{"compound": "non-crystalline InGaZnO4 formed by cooling at 270 kelvin per picosecond", "system": "O atom (bonded to 3 In and 1 Ga; 3.06 Å from the defect) at an O vacancy holding two H (charge +2; as one H on metal and a hydroxyl; the missing O was bonded to 2 In, 1 Ga and 1 Zn; nearest metals Ga at 1.7 Å, Zn at 2.2 Å, In at 2.3 Å, In at 2.3 Å and In at 3.7 Å)", "method": "r2SCAN meta-GGA", "remark": "not checked against measurements; a learned potential made the glass; without the cell's charged background, about 0.2 eV higher per unit of positive charge; with the core hole its sign may differ", "O 1s binding energy shift in the initial-state approximation, relative to the O mean in the pristine film [eV]": 0.16, "initial-state ΔBE(O 1s) vs. the same atom without the defect [eV]": 0.21}
{"compound": "amorphous In-Ga oxide (In:Ga = 2:1)", "system": "O atom (bonded to 2 In and 2 Ga; 3.53 Å from the defect) at interstitial H (charge +1; as a hydroxyl; nearest metals Ga at 2.5 Å, Ga at 2.6 Å, Ga at 2.6 Å, In at 2.8 Å and In at 2.9 Å)", "method": "r2SCAN meta-GGA", "remark": "not checked against measurements; a learned potential made the glass; without the cell's charged background, about 0.2 eV higher per unit of positive charge; with the core hole its sign may differ", "O 1s binding energy shift in the initial-state approximation, relative to the O mean in the pristine film [eV]": 0.18, "initial-state ΔBE(O 1s) vs. the same atom without the defect [eV]": 0.10}